Computed values

Calculations on Ru12Al2Ga in I4/m with TM yield a theoretical band-gap energy of 0.00 eV.